Calculated properties

We ran HSE06-D3(BJ)//r²SCAN+rVV10 on the etch reaction ScF3(s) + 2 CH3CN(g) → ScF3(CH3CN)2(g) of ScF3 in its bulk form [Pm-3m] (remark: only r2SCAN+rVV10 has a lab check's verdict) and found that its overall energy of reaction per atom etched is 1.81 eV.

When subsurface interstitial F under the Ru/Si-terminated CsCl-type RuSi(110) surface (the most weakly bound atom of an adsorbed layer of 9.6 F atoms/nm² (7 per cell), with the others left on the surface, most stable site up to 2.15 Å deep) is calculated with r²SCAN+rVV10 on rescaled rev-vdW-DF2 geometries (remark: the same calculation in rev-vdW-DF2 missed its lab check on pure metals; a host atom moved far off its site; metastable, as a structure with a displaced host atom lies over 1 eV lower; reference state: metastable, as a structure with another adatom moved lies lower), the energy relative to adsorbed F is 4.02 eV.